DFT results

| formula | space group | theory | net magnetic moment [μB/atom] |
|---|---|---|---|
| SbCl2F3 | Cm, no. 8 | DFT (r2SCAN) | 0.0 |